formula; symmetry; functional; resistivity at 300 K [μΩ cm]
YZnNiGe2; I-4m2; r²SCAN; 17.6